Simulation summary

formula	space group	system	theory	remark	surface energy [J/m2]
(131) Tc3Fe13 surface	Amm2	-	DFT-r2SCAN	-	2.72
(112) NbBr2Cl2 surface	Immm	-	r2SCAN+rVV10	-	0.23
(110) MnFe5Al6 surface	P4/mmm	-	DFT-r2SCAN	-	1.85
(102) BaCdS2 surface	Pnma	-	r2SCAN+rVV10	-	0.68
(201) Hf2O surface	Pnnm	-	DFT-r2SCAN	-	2.15
(001) Sm3NiSi2 surface	Pnma	no spin	DFT-PBEsol	-	1.20
(11-22) alpha-quartz-type BeF2 surface	-	-	r2SCAN+U	-	0.84
GaV3O9	C2/c	(10-1) surface	DFT-r2SCAN	-	0.53
(103) CaNi5Si2 surface	Immm	no spin	DFT-r2SCAN	-	1.58
(001) C11b Hf2Cu surface	-	-	DFT-r2SCAN	-	1.89
MnFeCo6	Amm2	(111) surface	DFT-r2SCAN	-	2.63
(301) CaMg8 surface	I4/mmm	-	DFT-r2SCAN	-	0.62
Be2SnSiAs4	I-4	(116) surface	DFT-r2SCAN	-	1.00
(10-1) RbNbS5 surface	P2_1/c	-	DFT-r2SCAN	-	0.15
(112) Ni6SiAs surface	Cmcm	no spin	DFT-r2SCAN	-	1.91
(110) Tl2Ag2GeTe4 surface	P2/c	-	r2SCAN+rVV10	perhaps lowered by a distortion	0.19
(100) CaFe2O4-type SrIn2O4 surface	-	-	DFT-r2SCAN	-	1.19
(102) ThIr2Si2 surface	P4/nmm	-	DFT-r2SCAN	-	1.94
(011) ZnSnAsP surface	I2_12_12_1	-	DFT-r2SCAN	-	0.74
Ba3SrMg2Te2O12	R3m	(11-26) surface	DFT-r2SCAN	-	1.29
(001) Ag2HgSiSe4 surface	I-42m	-	DFT-r2SCAN	-	0.22
BaZnTe2O7	Ama2	(031) surface	DFT-r2SCAN	-	0.76
LiMoS2	P-1	(101) surface	DFT-r2SCAN	-	0.53
(101) Mg3Ga3Al surface	Imm2	-	DFT-r2SCAN	-	0.70
(201) NaSbI4 surface	C2/m	-	r2SCAN+rVV10	-	0.20
(001) Cu2MgGeTeSe3 surface	Cm	-	DFT-r2SCAN	may be polar	0.82
Ag2In2SeS3	C2	(20-1) surface	DFT-r2SCAN	-	0.40
LaTaN3	P21/c	(100) surface	DFT-r2SCAN	may be polar	1.22
(112) C8N2F4 surface	P2_12_12_1	-	r2SCAN+rVV10	-	0.17
(311) double perovskite Sr2AlNbO6 surface	-	-	DFT-r2SCAN	may be polar	2.37
In3AsSe3	R3m	(11-23) surface	r2SCAN+rVV10	-	0.31
(104) Ca3YZn4 surface	Amm2	-	DFT-r2SCAN	-	0.79